First-principles data

According to DFT (PBEsol), C<sub>O</sub> (site 1 of 5) in triclinic CaGe<sub>2</sub>O<sub>5</sub> (1 of 20 replaced) has a net spin moment of the cell of 2 μB and a largest spin moment on one atom of 1.070 μB.
According to Stillinger-Weber (force field), the (100) surface of CdHg2S3 [Imm2] (12.4 Å film) has a surface energy of 0.75 J/m2.
At the r2SCAN meta-GGA level, Si substituting for Cu in B2 PdCu [Pm-3m] (1 in 16) shows a substitution energy of -2.44 eV.
According to rVV10, a sheet of HfTiS4 [C2/m] (1 layer) has a cleavage energy of 0.39 J/m2.
At the DFT (PBEsol) level, La<sub>2</sub>YIn<sub>3</sub>Se<sub>6</sub> [C2/m] shows a mean electron mass of 0.68 m_e.
According to r²SCAN+rVV10, a vanadium-on-Co substitution in B20 CoSi (1 of 16 replaced) (remark: doubtful: the moment doesn't fit the electron count, so bands are partly filled on this k-mesh) has a theoretical gap between filled and empty levels of 0.000 eV.
At the DFT-LDA level, Zr<sub>3</sub>Mn<sub>2</sub>Zn [P4/mmm] (remark: doubtful: it includes the strain energy of another functional's geometry) shows an energy of formation of -0.15 eV/atom.
According to HSE06 hybrid DFT, C<sub>B</sub> in BaScB<sub>2</sub>O<sub>6</sub> [R-3] (1 of 8 replaced) has a density of states within about 0.4 eV of the Fermi level of 0.280 states/eV per atom.
At the vdW-DF-cx level, neutral V<sub>Ga</sub> (site 1 of 2) in In<sub>4</sub>Ga<sub>2</sub>AlP<sub>7</sub> [Cm] (42-atom supercell) shows a theoretical widest gap near the Fermi level of 1.185 eV and a theoretical gap between filled and empty levels of 0.000 eV.
At the rVV10 level, In substituting for Mo (next to 2 Mo, 5 Se and 1 Te) in Mo2Se3Te [Pm] (1 in 8) shows a density of states within about 0.4 eV of the Fermi level of 0.378 states/eV per atom.
At the DFT (PBEsol) level, Nb<sub>5</sub>B<sub>2</sub>As [Fmmm] shows a density of states within about 0.4 eV of the Fermi level of 0.310 states/eV per atom.
At the HSE12s level, a (001)-oriented film of Y<sub>3</sub>Ag<sub>8</sub> (~11 Å thick ({210} of the parent cubic lattice)) shows a work function of 3.92 eV.